Computed values

r2SCAN-D4/SMD//B3LYP-D4 run on the aqueous cleavage of the Si-N bond of SiF3-N(SiH3)2 (a cluster model of silicon nitride) by HF, 4 further explicit waters, etchant at 1 mol/L, an alternative to the lowest path found, associative path (remark: this method missed its lab check; ωB97M-V's Si-N barriers are far below those from measured etch rates) finished: Gibbs energy barrier at 25 °C (largest rise from the reactants or any minimum reached first) = 36.0 kJ/mol
r2SCAN-D4/SMD//B3LYP-D4 run on Zn(OH)(H2O)2-OSn(OH)3 cluster (model of an In-, Ga-, Zn- or Sn-based oxide such as IGZO or ITO) undergoing Zn-O bond cleavage by oxalic acid in aqueous solution, 3 additional explicit waters, etchant concentration 1 mol/L, via initial coordination of the entering group to the metal (remark: this method missed its lab check; the metal has fewer neighbors than in many solids, so may react far more easily than its film; the metal may hold too few waters; ωB97M-V's barriers on metals are below measured ones; forms with a further bridge, which can be much lower, were left out) finished: Gibbs energy barrier at 25 °C (largest rise from the reactants or any minimum reached first) = 11.4 kJ/mol, log10 of the Eyring rate per bond in s⁻¹ (25 °C, 1 mol/L of etchant) = 10.8
r2SCAN-D4/SMD//B3LYP-D4 run on the aqueous cleavage of the Si-N bond of Si(NH2)(OH)2-NH2 (a cluster model of silicon nitride) by HF with HCl, 3 further explicit waters, etchant at 1 mol/L, its parts already together, a second alternative to the lowest path found, associative path (remark: this method missed its lab check; ωB97M-V's Si-N barriers are far below those from measured etch rates) finished: Gibbs energy barrier at 25 °C (largest rise from the reactants or any minimum reached first) = 46.8 kJ/mol
ωB97M-V/C-PCM//B3LYP-D4 run on Si–Si acid hydrolysis of SiF3-SiH3 (silicon cluster model, aqueous, with H3O⁺), 3 additional explicit water molecules, 1 M etchant, associative mechanism (remark: this method missed its lab check; probably too high, as the hydronium must stay beside the bond) finished: Gibbs energy barrier at 25 °C (largest rise from the reactants or any minimum reached first) = 202.8 kJ/mol, log10 of the Eyring rate per bond in s⁻¹ (25 °C, 1 mol/L of etchant) = -22.7